We ran r²SCAN+rVV10 on polar orthorhombic (Pca21) HfO2 with Y on 6.25% of the cation sites and compensating vacancies on 1.56% of the O sites ((001) film at 0% biaxial strain, one quasi-random Hf30Y2O63 cell) and found that its mean net Bader charge of Y is 2.24 e, its mean net Bader charge of Hf is 2.73 e and its mean net Bader charge of O is -1.37 e.